Calculated properties

With harmonic transition-state theory on rev-vdW-DF2, we obtain for the reaction CH3CH2OH* → CH3CH2O* + H* on Ru(0001) precovered with 2.9 CH2CHCH2 per nm² (1.02 nm² cell) (remark: this method missed its lab check on clean surfaces' barriers; any barrier to entering the layer is left out) a log10(reaction probability per collision from the gas) at 300 °C, site blocking by the layer ignored of -1.6.